crystal; system; functional; remark; result
hydroxylated m-HfO₂(1̄11) slab with 2.3 singly coordinated and 2.3 bridge-bonded OH groups per nm² of surface; "surface Hf atom (bonded to 6 O, and to C of the adsorbate; 1.9 Å below the adsorbate-free surface's top heavy atom) beside intact adsorbed CO, adsorbate coverage of 0.76 per nm²"; r2SCAN+rVV10; -; "d_min(Hf–O) 2.00 angstrom; longest Hf–O bond length 2.28 angstrom; d(Hf–C_ads) 2.54 angstrom"
2×1-reconstructed Si(100) slab with both atoms of every dimer singly H-terminated; "O atom (in O2S; bonded to S) of reacted SO2 (inserted into a surface Si-Si bond), adsorbate coverage of 0.85 per nm²"; r2SCAN+rVV10; other products may be lower; "O–S bond length 1.47 angstrom; height above the topmost non-hydrogen atom of the adsorbate-free surface 2.9 angstrom"